Simulation summary

Compound & Space group & Case & Functional & Remark & Result & lab value \\
\hline
strontium tin oxide & Imma, no. 74 & - & HSE06 & - & calculated largest E$_g$ near the Fermi energy 3.472 eV; calculated HOMO-LUMO energy gap ΔE$_{HL}$ 3.472 eV & SrSnO3 (Pnma): band gap = 3.93 eV \\
Mg$_6$W$_3$O$_{14}$N & Cm, no. 8 & close pair & r²SCAN & doubtful & calculated largest E$_g$ near the Fermi energy 1.371 eV & - \\
MgSn$_2$ZnO$_4$ (magnesium tin zinc oxide) & Pm, no. 6 & - & DD-r²SCANH & - & calculated largest E$_g$ near the Fermi energy 2.722 eV; calculated HOMO-LUMO energy gap ΔE$_{HL}$ 2.722 eV & - \\
CaSbO$_4$ & P$\bar{1}$, no. 2 & sulfur atom occupying an oxygen lattice site (site 2 of 4), 1 in 16 & GW (G0W0@r²SCAN) & - & calculated largest E$_g$ near the Fermi energy 4.803 eV; calculated HOMO-LUMO energy gap ΔE$_{HL}$ 4.803 eV & - \\
Pb$_4$Sn$_2$Se$_3$Te$_3$ & P1, no. 1 & - & HSE06 & - & calculated largest E$_g$ near the Fermi energy 0.646 eV; calculated HOMO-LUMO energy gap ΔE$_{HL}$ 0.646 eV & - \\
AgIn$_2$PSe$_2$ & I$\bar{4}$m2, no. 119 & - & r²SCAN+D3(BJ)-ATM & - & calculated largest E$_g$ near the Fermi energy 0.364 eV; calculated HOMO-LUMO energy gap ΔE$_{HL}$ 0.364 eV & - \\
MgZnSSe & P6$_3$mc, no. 186 & neutral vacancy on the sulfur sublattice, 32-atom cell & DD-RSH-CAM & - & calculated largest E$_g$ near the Fermi energy 3.076 eV; calculated HOMO-LUMO energy gap ΔE$_{HL}$ 3.076 eV & - \\
Ac$_2$SH$_4$ & R$\bar{3}$m, no. 166 & neutral vacancy on the hydrogen sublattice (11-fold site), 49-atom cell & DD-r²SCANH & - & calculated largest E$_g$ near the Fermi energy 2.117 eV; calculated HOMO-LUMO energy gap ΔE$_{HL}$ 1.612 eV; M$_{tot}$ per cell 1 μ_B; highest spin moment of any atom 0.077 μ_B & - \\
CsScMnBr$_6$ (cesium scandium manganese bromide) & P312, no. 149 & chlorine atom occupying a bromine lattice site, 16.7% Cl & HSE06 & - & calculated largest E$_g$ near the Fermi energy 4.110 eV; calculated HOMO-LUMO energy gap ΔE$_{HL}$ 4.110 eV; M$_{tot}$ per cell 5 μ_B; highest spin moment of any atom 4.625 μ_B & - \\
cadmium(II) oxide & Pm$\bar{3}$n, no. 223 & - & HSE06 & - & calculated largest E$_g$ near the Fermi energy 1.553 eV; calculated HOMO-LUMO energy gap ΔE$_{HL}$ 1.553 eV & CdO (rocksalt, Fm-3m): band gap = 0.84 eV (300 K, indirect) \\
Pb$_6$Se$_5$Te & P$\bar{3}$m1, no. 164 & sodium atom occupying a lead lattice site (site 1 of 3), 1 in 18 & optB88-vdW & - & calculated largest E$_g$ near the Fermi energy 0.777 eV; calculated HOMO-LUMO energy gap ΔE$_{HL}$ 0.000 eV & - \\
Be$_2$Zn$_5$S$_4$Se$_3$ & R3m, no. 160 & neutral vacancy on the zinc sublattice (site 4 of 5), 56-atom cell & PBEsol & - & calculated largest E$_g$ near the Fermi energy 1.863 eV; calculated HOMO-LUMO energy gap ΔE$_{HL}$ 0.000 eV & - \\
Zn$_7$Se$_5$Te$_2$ & R3m, no. 160 & neutral vacancy on the zinc sublattice (site 7 of 7), 42-atom cell & HSE06 & - & calculated largest E$_g$ near the Fermi energy 1.475 eV; calculated HOMO-LUMO energy gap ΔE$_{HL}$ 0.000 eV; highest spin moment of any atom 0.090 μ_B & - \\
TiAgF$_6$ (titanium silver fluoride) & P$\bar{1}$, no. 2 & - & PBEsol & - & calculated largest E$_g$ near the Fermi energy 2.465 eV; calculated HOMO-LUMO energy gap ΔE$_{HL}$ 0.218 eV & - \\
Sc$_5$AlN$_6$ (scandium aluminum nitride) & P$\bar{3}$m1, no. 164 & - & RS-DDH & - & calculated largest E$_g$ near the Fermi energy 0.911 eV; calculated HOMO-LUMO energy gap ΔE$_{HL}$ 0.911 eV & - \\
Ga2SeS & - & Bi substituting for Se in a sheet, 1 in 8 & PBEsol & doubtful: the moment doesn't fit the electron count, so bands are partly filled on this k-mesh & calculated largest E$_g$ near the Fermi energy 1.350 eV; calculated HOMO-LUMO energy gap ΔE$_{HL}$ 0.000 eV & - \\